compound	space group	system	method	remark	substitution energy [eV]
Os2NpSi2	I4/mmm	Pt_Os, site fraction 1/10	vdW-DF2	doubtful: it includes the strain energy of another functional's geometry	-0.56